DFT results

Crystal; Symmetry; System; Functional; Remark; Result
amorphous InGaZnO4; -; "O atom (neighbours Ga at 1.97 Å (which has 4 O), Zn at 2.03 Å (5 O), In at 2.09 Å (5 O), In at 2.33 Å (4 O); 2.39 Å from the defect) at an O vacancy (charge 0; the missing O was bonded to 1 In, 2 Ga and 1 Zn; nearest metals In at 1.6 Å, Zn at 2.0 Å, Ga at 2.3 Å, Ga at 2.5 Å and Ga at 2.8 Å), 1 eV broadening, energy scale calibrated to ZnO's measured peak"; r2SCAN with half a core hole; "such values missed their lab check; a learned potential made the glass"; "onset energy of the oxygen K-edge NEXAFS spectrum at the 0.25 Mb level 531.52 eV; centre of gravity of the oxygen K-edge X-ray absorption spectrum over 528–548 eV 538.90 eV; O K-edge XAS peak position (1st of 3 peaks) 534.2 eV; O K-edge NEXAFS peak energy (2nd peak out of 3) 538.1 eV; O K-edge photoabsorption peak location (no. 3 of 3) 542.6 eV"
[Cu(C4H4O6)(H2O)3](aq); -; "octahedral, doublet, ligand bound by 1 alcohol OH and 2 carboxyl O, protonated at alcohol O and coordinated alcohol O; ligand, in any protonation state: L-tartrate"; ωB97M-V/SMD//B3LYP-D4 with no outer waters; -; "ε_HOMO -9.766 eV; lowest unoccupied molecular orbital (LUMO) energy (state may be diffuse) -0.571 eV; continuum solvation energy -261.7 kJ mol⁻¹; dipole moment μ 22.55 D"
β-Ga2O3; C2/m, No. 12; Ag-on-Ga substitution, on the Ga site with 6 O neighbours at a mean 2.00 Å, net spin 1 μB at charge -1 and 0 μB at charge -2; DFT-HSE06; -; "(2-/-) charge transition level above the VBM 3.41 eV; (2-/-) charge transition level below the CBM 0.80 eV"
hydrogenated amorphous silicon carbide (a-SiC:H, 42 at.% H, Si40C44H60 cell); -; one H2 molecule, at one cell's lowest site, centred 2.37 Å from the nearest atom of the undisturbed glass, closest contact H to H 2.11 Å; PBE0-D3(BJ) on r2SCAN+rVV10 geometries; "not checked against measurements; the glass is a bond-switching model"; gas insertion energy E_ins (w.r.t. the free gas, negative for binding) -0.12 eV
scission of surface-bound NH2NH into surface-bound NH2 and NH on Ru(0001); -; -; harmonic transition-state theory on RPBE//rev-vdW-DF2; -; "log10(kf/s⁻¹) at 200 °C 8.4; log10(kf/s⁻¹) at 300 °C 9.3; log10(kf/s⁻¹) at 400 °C 10.0; log10(k_rev/s⁻¹) at 300 °C, per site at unit coverages -5.1"
hydroxylated monoclinic ZrO2(-111) facet bearing 4.5 bridging OH groups per square nanometer; -; reaction O-H* + Hf(OtBu)4 → O-Hf(OtBu)3* + tBuOH (Hf(OtBu)4 = tetrakis(tert-butoxo)hafnium), 1.33 nm² cell, gas at 10 Pa; transition-state theory on rev-vdW-DF2//r2SCAN+rVV10; this method missed its lab check on sticking probabilities; "base-10 logarithm of the reverse rate coefficient in s⁻¹ at 250 °C 13.0; base-10 logarithm of the reactive sticking coefficient, 250 °C 0.0"
MgF2(110); -; ligand transfer F* + SiCl2(CH3)2 → Cl* + SiFCl(CH3)2, which hands Cl to a top Mg atom (originally bonded to 5 F), 1.58 nm² cell; RPBE//r2SCAN+rVV10; "not checked against measurements; the ligand ends on another atom"; "reaction energy from the separated reactants to the separated products 0.12 eV; ΔE_des of the gaseous product -0.29 eV"
ZB InP; -; Au interstitial; r2SCAN+rVV10; -; Bader charge of the Au atom in charge state +1 -0.27 e
pristine Mo(110); -; ordered monolayer of the alkyne C20H38 (R-C≡CH → RCC* + ½ H2, R = octadecyl), 3.58 molecules per nm², 1 per cell; rev-vdW-DF2; "this kind of calculation missed its lab check; such tilts were far too large"; θ_tilt of the chains (vs surface normal) 50 deg
the gas-phase dissociative electron attachment e⁻ + SeO2F2 → SeO2F⁻ + F; -; -; B2GP-PLYP-D3(BJ)//ωB97X-D3(BJ); not checked against measurements; thermochemical threshold at 0 K -1.10 eV
gas-phase silylation Ir(MeCp)(cod) + SiH4 → Ir(SiH3)(cod) + MeCpH; -; MeCpH: 1-methylcyclopentadiene, cod: 1,5-cyclooctadiene; r2SCAN-D4//ωB97X-D3(BJ); not checked against measurements; enthalpy of the singlet transition state for step 2 of 2 relative to the separated reactants at 298 K 100.3 kJ mol⁻¹
amorphous In-Ga oxide (In:Ga = 3:1); -; "O atom (bonded to 2 In and 2 Ga; 3.39 Å from the defect) at an O vacancy holding one H (charge +1; as H on metal; the missing O was bonded to 1 In and 2 Ga; nearest metals Ga at 2.1 Å, In at 2.3 Å, Ga at 2.7 Å, Ga at 3.3 Å and In at 3.5 Å)"; HSE06 on r2SCAN geometries; "such values missed their lab check; a learned potential made the glass"; ¹⁷O C_Q -1.73 MHz
Me-amd* + BH* formation from BHN(C(CH3)(NCH3))(CH3)* on a (111)-oriented Rh surface; -; Me-amd: N,N'-dimethylacetamidinate; r2SCAN+rVV10//rev-vdW-DF2; "not checked against measurements; the slab's lower magnetic state isn't used"; reaction energy for separately adsorbed reactants and products 0.44 eV
m-HfO2; -; In-on-Hf substitution, charge +1, spin 1, about C1 symmetry, nucleus: In with 7 O at 2.08 to 2.50 Å, part of the defect, 2.21 Å from the atom with the most spin; DFT-HSE06; "a lower, rearranged state exists; the isotropic part lacks core polarization"; "isotropic part of the ¹¹⁵In hyperfine interaction -105 MHz; anisotropic ¹¹⁵In hyperfine interaction constant b (A∥ = a + 2b) 1.61 MHz"
hydroxylated α-cristobalite SiO2(101) (single silanols, 4.9 OH/nm²); -; "band of the rock of CH3 bonded to Si (the higher in wavenumber of 2 such; 2 modes per cell) at the reacting site after the step O-H* + SiMe2(NMe2)2 → O-SiMe2(NMe2)* + HNMe2, 1.6 nm² cell"; DFT-PBEsol; "such values missed their lab check in r2SCAN+rVV10; the product may have lower forms"; intensity-weighted ⟨ν̃_harm⟩ 814 cm⁻¹
oxygen vacancy in amorphous In–Ga–O (In:Ga = 1:5); -; 180-atom sample no. 1; HISS + transition-state theory with r2SCAN prefactors; "a learned potential made the glass; not checked against measurements"; "log10 of the defect diffusivity in cm²/s, charge +2, 100 °C -25.1; log10 of the defect diffusivity in cm²/s, charge +2, 200 °C -20.1; log10 of the defect diffusivity in cm²/s, charge +2, 300 °C -16.8; log10 of the defect diffusivity in cm²/s, charge +2, 400 °C -14.5"
ZnO, layered hexagonal, buckling suppressed by constraint, Mg dopant on 50% of cation sites; -; clamped to the wurtzite phase's (0001) plane at +3% biaxial strain, one quasi-random Zn24Mg24O48 cell; DFT-r2SCAN; not checked against measurements; "lattice parameter a 3.352 angstrom; lattice parameter c 4.447 angstrom"
tBuOH adsorbed on hydroxylated α-Al2O3(0001), with 15.3 bridging OH per nm²; -; coverage 0.73 per nm², intact; r2SCAN+rVV10; -; "E_def,surf 0.08 eV; adsorbate deformation energy 0.04 eV; ΔE_int of the deformed adsorbate and slab -0.98 eV; nonlocal correlation contribution to the adsorption energy (dispersion) -0.27 eV"
wet-etch step in which HF and H3O⁺ in water jointly break the Si-N bond of the SiCN cluster model Si(CH3)2(NH2)-NHSiH3; -; 3 further explicit waters, etchant at 1 mol/L, its parts already together, associative path; r2SCAN-D4/SMD//B3LYP-D4; this method missed its lab check; "relative Gibbs energy of the pre-reactive complex (25 °C, separated reactants as zero) -38.8 kJ mol⁻¹; Gibbs free energy of the first transition state (Si-F bond formation and H transfer) relative to the separated reactants at 25 °C -14.9 kJ mol⁻¹; ΔG of the first intermediate (adduct) vs. separated reactants at 25 °C -42.8 kJ mol⁻¹; Gibbs free energy of the second intermediate (adduct) relative to the separated reactants at 25 °C -69.2 kJ mol⁻¹; ΔG‡ for Si-N bond cleavage via TS3 measured from the separated reactants at 25 °C -47.7 kJ mol⁻¹; G(product complex) − G(separated reactants) at 25 °C -95.2 kJ mol⁻¹"
gas-phase dissociation WEtF5⁻ → WEtF4⁻ + F; -; -; ωB97M-V//ωB97X-D3(BJ); not checked against measurements; fragmentation energy at 0 K 5.12 eV
Ge–Si bond cleavage in Ge(SiH3)(OH)2-SiH3 (a cluster model of SiGe) by F⁻ in aqueous solution; -; 4 further explicit waters, etchant at 1 mol/L, associative path; LC-ωPBE-D3(BJ)/SMD//B3LYP-D4; "this method missed its lab check; the change with temperature is unreliable; ωB97M-V's barriers for Ge and SiGe are far above those from measured etch rates"; base-10 logarithm of the per-bond Eyring rate in s⁻¹ at 80 °C and an etchant concentration of 1 mol L⁻¹ -10.2
one Nb atom on free-standing monolayer h-BN with a four-atom hole (one B and its three neighbours); -; -; HSE06+rVV10 on r2SCAN+rVV10 geometries; the same calculation in r2SCAN+rVV10 missed its lab check; "adsorption energy at the most stable site, relative to the isolated atom (positive = bound) 3.24 eV; relative energy of the deepest site (zero: adatom on pristine sheet) -2.31 eV"
gas-phase reaction MoOCl4 + SiH3OH → Mo(OSiH3)(OH)Cl4; -; "second reactant: a molecular model of a lone silanol, in its smallest model; surface modeled: silica"; ωB97X-D3(BJ) (ωB97X-V for some structures); -; "S(TS) − S(separated reactants) at 298 K and 1 bar on the singlet spin surface -165.6 J/(mol K); ΔE_ZPE (singlet TS minus separated reactants) -4.1 kJ mol⁻¹"
clean GaN (10-10) facet; -; "reaction B(C2H5)3(g) → B(C2H5)2* + C2H5* (dissociative adsorption; B(C2H5)2 goes to the N atom and C2H5 to the Ga atom) at two top atoms that surface each other across a trough (bare Ga and bare N), 1.32 nm² cell"; transition-state theory on HSE06-D3(BJ)//r2SCAN+rVV10; r2SCAN+rVV10 missed its lab check on barriers; "log10[k(700 °C)/s⁻¹], starting from the adsorbed state 10.4; log10[k(900 °C)/s⁻¹], starting from the adsorbed state 10.9; log10[k(1100 °C)/s⁻¹], starting from the adsorbed state 11.2"
the bcc W(110) / 11 atomic planes of Ta-terminated rock-salt TaN(111) / bcc W(110) junction; -; listed from the bottom up, matched at 6:5:6 surface cells, strained by up to 1.3%, each crystal's close-packed rows turned from the last one's by 19° then 19°; PBEsol with spin–orbit coupling + Landauer transport; "the same calculation in r2SCAN missed its lab check on sharp joins of pure metals; an idealized interface"; "areal resistance 4.29 fΩ m²; R̄ 76.2 %; Landauer conductance divided by cross-sectional area 0.1775 ×10¹⁵ S/m²"
gas-phase oxidative addition CoCp(CO) + HCl → CoHCpCl(CO); -; -; PW6B95-D3(BJ)//ωB97X-D3(BJ); "the same calculation in ωB97M-V missed its lab check on transition metals' reaction enthalpies; a species has a lower, rearranged form"; ΔH_rxn at 298 K -40.8 kJ mol⁻¹
Ca-Si co-doped wurtzite GaN with 16.7% Ca and 16.7% Si on the cation sites; -; stress-free, one quasi-random Ga32Ca8Si8N48 cell; DFT (LDA); "not checked against measurements; functionals disagree widely"; thickness-extensional coupling factor squared, k_t² 2.5 %
Si vacancy on the Ca/Si-terminated (001) surface of CrB-type CaSi; -; ideal cut; DFT-PBEsol; "the same calculation in r2SCAN missed its lab check on pure metals' adatoms; may not be converged with the cell's size; this ideal face wouldn't be stable in equilibrium"; "migration barrier parallel to [100] 1.42 eV; migration barrier across [100] 1.42 eV"
reaction 3/4 [Al(N(CH3)2)3]2(g) + IrCl(CO)3(g) → IrAl(s) + 1/2 Al(N(CH3)2)Cl2(g) + 4 CH3NCH2(g) + 3 CO(g) + 2 H2(g); -; -; optB88-vdW//rev-vdW-DF2; this method missed its lab check, putting depositions too far uphill; "ΔEel for the reaction 6.43 eV; Gibbs free energy of reaction at 200 °C and 1 bar partial pressure of each gas -0.05 eV; Gibbs free energy of reaction at 300 °C and 1 bar partial pressure of each gas -1.22 eV; Gibbs free energy of reaction at 400 °C and 1 bar partial pressure of each gas -2.37 eV"
C11b MoSi2(110)/C11b MoSi2(110) interface containing 2.8 × 10¹⁴ F atoms/cm²; -; listed from the bottom up, close-packed rows parallel; DFT-r2SCAN; "this method missed its lab check; an idealized interface; the parted faces rebuild"; W_sep,min 3.05 J m-2
gas-phase dissociative electron attachment e⁻ + mmp → CH3OCH2C(O)CH3⁻ + CH3; -; parent molecule: 1-methoxy-2-methyl-2-propoxyl radical; B2GP-PLYP-D3(BJ)//ωB97X-D3(BJ); not checked against measurements; thermochemical threshold at 0 K 0.76 eV
In-Ga-Zn oxide (amorphous, 2:1:1 metal atomic ratio); -; "O atom (bonded to 3 In and 1 Zn; 3.90 Å from the defect) at interstitial H (charge -1; as a hydroxyl; nearest metals In at 2.4 Å, In at 2.6 Å, Zn at 2.6 Å, In at 2.6 Å and In at 3.3 Å)"; LAK on r2SCAN geometries; "such values missed their lab check; a learned potential made the glass; it may ionize in a larger cell; metals trap two of the electrons, and in HSE06 such forms are almost never as stable as charge +1"; ¹⁷O C_Q -1.66 MHz